Computed values

When the (001) facet of Sc4InN5 (space group I4/m) (thickness t = 6.8 Å) is calculated with PET-OMat-S (machine-learned potential), the specific surface energy is 1.03 J/m2. When the (100) surface of Ti2PtPdSi2 (space group Pmn21) (7.6 Å film) is calculated with r2SCAN+rVV10, the E_vac − E_F is 4.63 eV. When CeTiS2 (space group R-3m) is calculated with MACE-MPA-0 (machine-learned potential), the bulk modulus K is 81 GPa. When SnSi2Ge3 (space group I-4m2) is calculated with RPBE, the calculated largest energy gap near the Fermi level is 0.285 eV and the calculated occupied-unoccupied gap is 0.285 eV. We ran DFT (PBEsol) on IrCu2Al3 (space group Cmmm) and found that its E_form is -0.47 eV atom⁻¹. We ran DFT (PBEsol) on the (001) facet of NiNbO4 (space group P2/c) (thickness t = 9.9 Å) and found that its largest local spin magnetic moment μ_spin is 0.712 μ_B. We ran PBE+D3(BJ) on a film with its surfaces parallel to the (110) planes of GaBi (~11 Å thick, outermost Bi replaced by P) (remark: doubtful) and found that its DOS within ~0.2 eV of E_F is 0.131 states/eV per atom. We ran DFT (PBE) on the (111) facet of fluorite CaF2 (thickness t = 18.8 Å) and found that its valence band maximum below the vacuum level is 8.00 eV. In the lab, CaF2 (Fm-3m) shows an ionisation energy of 11.96 eV (printed as work function, counted from valence band top). When the (010) facet of CoAl6 (space group Immm) (thickness t = 9.4 Å) is calculated with DFT (PBE), the DOS within ~0.2 eV of E_F is 0.511 states/eV per atom. We ran DFT-LDA on a film with its surfaces parallel to the (100) planes of LiFeAs (~8 Å thick, outermost Li replaced by Na) and found that its DOS within ~0.2 eV of E_F is 0.632 states/eV per atom, its near-E_F spin polarization is -27.64 % and its largest local spin magnetic moment μ_spin is 1.819 μ_B. When the neutral oxygen vacancy (site 2 of 4) in HfZr2TiO8 (space group Cmm2) (24 atoms/cell) is calculated with r2SCAN meta-GGA, the M_tot per cell is 0.000 μ_B and the largest local spin magnetic moment μ_spin is 0.001 μ_B. We ran PET-OMAD-S (machine-learned potential) on the (11-20) facet of Si2CGe (space group R3m) (thickness t = 8.3 Å) (remark: doubtful: the cell, or its vacuum, may be too small for this result) and found that its specific surface energy is 0.66 J/m2. When WTiN2 (space group P-3m1) is calculated with DFT (PBEsol), the V/N is 9.7 Å³/atom. When Al (space group R-3m) is calculated with r2SCAN meta-GGA, the lattice constant a is 7.091 Å, the c is 19.29 Å, the ρ is 1.920 g/cc, the mean NN distance is 2.608 Å and the shortest interatomic distance is 2.541 Å. Experiment gives Al (Fm-3m) a density of 2.699 g/cm³ (99.996% Al). When phosphorus replacing oxygen in t-ZrO2 (1-in-16 replacement) is calculated with HSE06@PBE, the calculated largest energy gap near the Fermi level is 1.928 eV, the calculated occupied-unoccupied gap is 1.290 eV, the M_tot per cell is 1 μ_B and the largest local spin magnetic moment μ_spin is 0.223 μ_B. In experiments on undoped ZrO2 (tetragonal, P42/nmc), the band gap is 5.8 eV. We ran PBE0@PBE on the (11-20) facet of GaAlSb2 (space group R3m) (thickness t = 4.4 Å) and found that its CBM depth below vacuum is 3.25 eV. We ran r2SCAN+SOC on TiTaN2 (space group P-3m1) and found that its DOS within ~0.4 eV of E_F is 0.536 states/eV per atom. When the (100) facet of Pb6S5Se (space group C2/m) (thickness t = 12.8 Å) is calculated with RPBE, the CBM depth below vacuum is 3.20 eV. When the neutral carbon vacancy (site 2 of 3) in SnC (space group P63mc) (in the tin-rich limit, using a cell of 36 atoms) is calculated with MACE-MPA-0 (machine-learned potential), the formation energy is 1.30 eV. We ran PBE+rVV10L on the (010) facet of Nb2AsP (space group Imm2) (thickness t = 3.4 Å) and found that its valence band maximum below the vacuum level is 4.89 eV. We ran PBE+D3(BJ) on a two-dimensional structure of CdI2-type MgI2 (thickness 1 layer) and found that its valence band maximum below the vacuum level is 6.34 eV. We ran DFT (PBEsol) on Al4HfZrC5 (space group R3m) and found that its DOS within ~0.4 eV of E_F is 0.158 states/eV per atom and its ΔH_mix relative to Al4Zr2C5 (R-3m) and Al4Hf2C5 (R-3m) is 0.262 meV atom⁻¹. When rutile VO2 (space group P42/mnm) is calculated with DFT (PBEsol), the DOS within ~0.2 eV of E_F is 0.478 states/eV per atom, the near-E_F spin polarization is 91.89 % and the largest local spin magnetic moment μ_spin is 0.814 μ_B. When CuAuSn (space group I4/mmm) is calculated with DFT-LDA, the DOS within ~0.2 eV of E_F is 0.311 states/eV per atom.